First-principles data

crystal & symmetry & system & functional & remark & result & experimental value \\
\hline
tetragonal TiIrGeSi & P4mm, No. 99 & - & r²SCAN & - & V/N 14.4 Å³/atom & - \\
monoclinic Y2Ge2O7 & P2_1/m, No. 11 & - & r²SCAN & - & mean clamped-ion dielectric constant 3.368; static refractive index n(0) averaged over directions 1.835 & Y2Ge2O7 (P41212): refractive index 1.84 \\
Ti3VC2P2 & P3m1 & - & r²SCAN & - & enthalpy of formation -1.08 eV atom⁻¹ & - \\
monoclinic Mg2Rh & C2/m, No. 12 & - & HSE & - & DOS near EF (about ±0.4 eV) 0.257 states/eV per atom & - \\
orthorhombic V4Pd & Fmmm, No. 69 & - & HSE & - & DOS near EF (about ±0.2 eV) 0.704 states/eV per atom; G_Hill 50.95 GPa; E_VRH 140.9 GPa; polycrystalline Poisson's ratio ν (Hill average) 0.383; polycrystalline longitudinal sound velocity 5.922 km s⁻¹; S-wave velocity of the polycrystalline material 2.579 km s⁻¹ & - \\
triclinic Mg2Zn3CdS2Se4 & P1, No. 1 & - & r²SCAN & - & wavenumber of the lowest-lying optical phonon at the Brillouin zone centre (negative if imaginary) 52.93 cm⁻¹ & - \\
ZnCN2 & C2/m & - & r²SCAN & - & crystal density 4.131 g/cm3; nearest-neighbor distance averaged over all atoms 1.462 Å; mean Zn–neighbor distance (6 nearest neighbors) 2.173 Å & - \\
tetragonal Y2CoNiB2N2 & P-4m2, No. 115 & - & HLE17 & - & DOS near EF (about ±0.2 eV) 0.364 states/eV per atom & - \\
Ba2GaNbO6 & Fm-3m & - & DSH & - & calculated minimum vertical band gap 5.765 eV & - \\
rhombohedral ZrSn2S6 & R-3, No. 148 & - & SCAN+rVV10 & - & directionally averaged hole effective mass (harmonic mean) 0.721 m₀ & - \\
CsInBiH & P3m1 & - & PET-MAD-S 1.6 (machine-learned potential) & - & enthalpy of formation -0.37 eV atom⁻¹ & - \\
monoclinic Mg2Pb2PAs3 & C2, No. 5 & - & PET-OMAD-S (machine-learned potential) & - & enthalpy of formation -0.07 eV atom⁻¹ & - \\
monoclinic Y2Fe2CSi2 & C2/m, No. 12 & - & LDA & - & DOS near EF (about ±0.2 eV) 0.465 states/eV per atom & - \\
Ta3WV4Ge4 & I4mm & - & MACE-MPA-0 (machine-learned potential) & - & enthalpy of formation -0.27 eV atom⁻¹ & - \\
orthorhombic La2AlSi2 & Immm, No. 71 & - & GGA-PBEsol & - & bulk modulus B 76 GPa & - \\
Al3NAs2 & I-4m2 & at 12 GPa & LAK & - & V/N 16.3 Å³/atom & - \\
Al4S4TeSe & Cm & -1.5% biaxial strain in the (100) plane & HSE06+D3(BJ) & - & wavenumber of the lowest-lying optical phonon at the Brillouin zone centre (negative if imaginary) 55.69 cm⁻¹ & - \\
NbRuCo2 & P4/mmm & - & HSE12s & - & calculated E_gap 0.00 eV & - \\
orthorhombic TaMo3 & Immm, No. 71 & [010]–[001] shear strain: +1.5% & HSE & without LO-TO splitting & top zone-centre optical mode 269 cm⁻¹ & - \\
tetragonal RbZn4P2As & P4/mmm, No. 123 & - & PBEsol+SOC & without LO-TO splitting & top zone-centre optical mode 309 cm⁻¹ & - \\
monoclinic AgLiMgO2 & C2/m, No. 12 & - & HSE & - & enthalpy of formation -1.47 eV atom⁻¹ & - \\
Mg2GaGe & C2 & - & BEEF-vdW & - & V/N 20.5 Å³/atom & - \\
hexagonal Ti6ZnAs2 & P-62m, No. 189 & - & AM05 & - & enthalpy of formation -0.64 eV atom⁻¹ & - \\
monoclinic Rh3Cu6In2Sn & C2/m, No. 12 & - & HSE & - & enthalpy of formation -0.28 eV atom⁻¹ & - \\